First-principles data

| Compound | System | Method | Remark | std dev of initial-state ΔBE(Zn 1s) over atomic sites [eV] | Most negative initial-state Zn 1s XPS chemical shift from the mean binding energy [eV] | Maximum initial-state Zn 1s binding-energy shift relative to the mean over these atoms [eV] |
|---|---|---|---|---|---|---|
| amorphous In-Zn oxide (In:Zn = 2:1) | 24 Zn atoms, defect-free, quenched sample 5 | r²SCAN | not checked against measurements; a learned potential made the glass | 0.25 | -0.63 | 0.35 |
| amorphous In-Ga-Zn-O (In:Ga:Zn = 4:1:1) | 12 Zn atoms, pristine, quenched model 7 | r²SCAN | not checked against measurements; a learned potential made the glass | 0.25 | -0.39 | 0.42 |
| amorphous gallium zinc oxide with an atomic Ga:Zn ratio of 5:1 | 12 Zn atoms, pristine, quenched model 7 | r²SCAN | not checked against measurements; a learned potential made the glass | 0.25 | -0.27 | 0.69 |